{"formula": "MnFe3PtCo", "sg": "Pmm2, orthorhombic", "xc": "PET-OMat-S (machine-learned potential)", "lowest q = 0 optical phonon frequency ν_opt (minus sign if imaginary) [cm⁻¹]": 92.39}
{"formula": "HfRhPb", "sg": "Pnma, orthorhombic", "xc": "PBEsol", "lowest q = 0 optical phonon frequency ν_opt (minus sign if imaginary) [cm⁻¹]": 59.72}
{"formula": "Sn5S3Te2", "sg": "Immm", "xc": "PET-MAD-S 1.6 (machine-learned potential)", "lowest q = 0 optical phonon frequency ν_opt (minus sign if imaginary) [cm⁻¹]": -123.5}
{"formula": "C10H10Cl2CdN6O2", "sg": "P-1, triclinic", "case": "at p = 3 GPa", "xc": "rVV10", "lowest q = 0 optical phonon frequency ν_opt (minus sign if imaginary) [cm⁻¹]": 28.25}
{"formula": "TlInF2", "sg": "Amm2", "xc": "PBEsol", "lowest q = 0 optical phonon frequency ν_opt (minus sign if imaginary) [cm⁻¹]": -72.54}
{"formula": "HfVAg", "sg": "P4/nmm, tetragonal", "xc": "PBEsol", "lowest q = 0 optical phonon frequency ν_opt (minus sign if imaginary) [cm⁻¹]": 60.23}
{"formula": "2H-AgGaO2", "sg": "P63/mmc", "xc": "r2SCAN", "lowest q = 0 optical phonon frequency ν_opt (minus sign if imaginary) [cm⁻¹]": 53.34}
{"formula": "C10H8Br2Cl2N2Pd", "sg": "P-1, triclinic", "case": "at p = 2 GPa", "xc": "HSE06+D3(BJ)", "lowest q = 0 optical phonon frequency ν_opt (minus sign if imaginary) [cm⁻¹]": 47.15}
{"formula": "Sc2Pt2Al", "sg": "Immm", "xc": "PBEsol", "lowest q = 0 optical phonon frequency ν_opt (minus sign if imaginary) [cm⁻¹]": 86.42}
{"formula": "Ba2CN2H2", "sg": "P-3m1, trigonal", "xc": "rev-vdW-DF2", "lowest q = 0 optical phonon frequency ν_opt (minus sign if imaginary) [cm⁻¹]": 43.02}
{"formula": "Mn3FeCo2Ni6", "sg": "Pmm2, orthorhombic", "xc": "MACE-MPA-0 (machine-learned potential)", "lowest q = 0 optical phonon frequency ν_opt (minus sign if imaginary) [cm⁻¹]": 107.8}
{"formula": "P2S3", "sg": "Pnma", "xc": "rev-vdW-DF2", "lowest q = 0 optical phonon frequency ν_opt (minus sign if imaginary) [cm⁻¹]": -87.87, "strong-absorption onset (α = 10 μm⁻¹) [eV]": 1.722, "RI at 193 nm": 1.721, "k at 193 nm": 1.836}
{"formula": "Mn3Ni", "sg": "Pm-3n", "xc": "MEAM (force field)", "lowest q = 0 optical phonon frequency ν_opt (minus sign if imaginary) [cm⁻¹]": 99.28}
{"formula": "potassium hexafluoropalladate(IV)", "sg": "Fm-3m, cubic", "xc": "PET-MAD-S 1.6 (machine-learned potential)", "lowest q = 0 optical phonon frequency ν_opt (minus sign if imaginary) [cm⁻¹]": 45.56}
{"formula": "IrRhNi2Al4", "sg": "R-3m", "xc": "PBEsol", "lowest q = 0 optical phonon frequency ν_opt (minus sign if imaginary) [cm⁻¹]": 94.74}
{"formula": "NiAgAl3", "sg": "Cm, monoclinic", "xc": "PET-OMat-S (machine-learned potential)", "lowest q = 0 optical phonon frequency ν_opt (minus sign if imaginary) [cm⁻¹]": 96.48}
{"formula": "MgZrPt4Ga2", "sg": "Amm2, orthorhombic", "xc": "MACE-MPA-0 (machine-learned potential)", "lowest q = 0 optical phonon frequency ν_opt (minus sign if imaginary) [cm⁻¹]": 55.72}
{"formula": "ordered Mg0.25Hg0.75S0.625Se0.375", "sg": "P3m1, trigonal", "xc": "PET-OMat-S (machine-learned potential)", "lowest q = 0 optical phonon frequency ν_opt (minus sign if imaginary) [cm⁻¹]": 15.49}
{"formula": "Pd2Cu3Ni2", "sg": "R3m, rhombohedral", "xc": "SevenNet-0 (machine-learned potential)", "lowest q = 0 optical phonon frequency ν_opt (minus sign if imaginary) [cm⁻¹]": 42.35}
{"formula": "Ag2HgSnSe3Te", "sg": "Cm, monoclinic", "xc": "PBEsol", "lowest q = 0 optical phonon frequency ν_opt (minus sign if imaginary) [cm⁻¹]": 20.52}
{"formula": "niobium disulfide", "case": "two-dimensional crystal", "xc": "rVV10", "lowest q = 0 optical phonon frequency ν_opt (minus sign if imaginary) [cm⁻¹]": 194.9}
{"formula": "Fe4CoBi4", "sg": "I4/m, tetragonal", "xc": "MACE-MPA-0 (machine-learned potential)", "lowest q = 0 optical phonon frequency ν_opt (minus sign if imaginary) [cm⁻¹]": 46.70}
{"formula": "C6H6N2O4Se", "sg": "Cc, monoclinic", "xc": "r2SCAN+D4", "lowest q = 0 optical phonon frequency ν_opt (minus sign if imaginary) [cm⁻¹]": 26.57, "average high-frequency dielectric constant": 2.880, "mean long-wavelength refractive index": 1.697}
{"formula": "Ni7Si", "sg": "P-6m2, hexagonal", "xc": "LDA", "lowest q = 0 optical phonon frequency ν_opt (minus sign if imaginary) [cm⁻¹]": 94.54}